## Y27BN26 in Fm-3m, no spin
r²SCANh results
theoretical bandgap energy: 0.00 eV

## AgHg12Cd11O24 in C2/m, (10-1) surface
DFT-r2SCAN results
surface energy per unit area: 0.69 J/m^2

## Mg2Pd2Si in C2/c, monoclinic
DFT-r2SCAN results
average formation energy E_f for a vacancy set: 1.20 eV

## Ge6SiO8 in F-43m, cubic
DFT-r2SCAN results
bulk modulus B0: 44 GPa

## SrCu4Sn2 in I4/mcm, tetragonal
DFT-r2SCAN results
crystallographic density Dx: 7.43 g cm⁻³
decomposition energy (negative if stable): 34 meV atom⁻¹
E_coh: 3.63 eV atom⁻¹
N(EF): 0.29 per eV per atom

## Sn3WO6 in C2/c, monoclinic
PET-MAD corrected by r²SCAN, by classical dynamics results
log10 of the O tracer diffusion coefficient (or its upper bound) at 1200 K with 2% O vacancies, from MD with a DFT-corrected potential: -7.08 cm²/s
base-10 logarithm of the partial ionic conductivity of oxygen at 1200 K with 2% of O sites unoccupied (value or upper bound): -2.08 log₁₀ of S/cm

## ZrCu4Ag in F-43m, cubic
DFT-r2SCAN results
volume: 13.9 A^3/atom

## LaScCu4 in P6/mmm
r²SCAN+rVV10 results
shear modulus μ: 23 GPa
tensile modulus: 63 GPa

## Sc3SbTe3 in P21/m, (001) surface
DFT-r2SCAN results
Ead (intact H2O, r2SCAN): -0.92 eV

## Mg6Cu2In in Immm, orthorhombic, (111) face
DFT-r2SCAN results
work function φ: 3.90 eV

## Co5Al4Si in P4/mmm, tetragonal
DFT-r2SCAN results
remark: the magnetic order is undecided
net spin moment: 0.17 Bohr magnetons per atom

## CdInAlTe4 in I-4, (102) surface
r²SCAN+rVV10 results
remark: about 0.3 eV more on a face of like energy
depth of the conduction band minimum below the vacuum level in semilocal DFT: 4.04 eV
ionization potential (semilocal DFT): 5.75 eV

## Zr2BN in Cmcm, orthorhombic, Cd interstitial (Cd_i)
DFT-r2SCAN results
remark: with one B atom pushed out of its site
volume occupied by a single inserted Cd atom: 25.9 Å^3

## ordered Ta1.5Nb0.5Se in P4mm, tetragonal
r²SCAN+rVV10 results
ΔEf: -0.58 eV atom⁻¹

## Cd4MnTe4Se in I-4, tetragonal
r²SCAN+rVV10 results
ΔEf: -0.56 eV atom⁻¹

## Fe3Ni6Zn in P2_1/m, monoclinic
DFT-r2SCAN results
crystallographic density Dx: 8.72 g cm⁻³
decomposition energy (negative if stable): 34 meV atom⁻¹
E_coh: 4.45 eV atom⁻¹
N(EF): 0.59 per eV per atom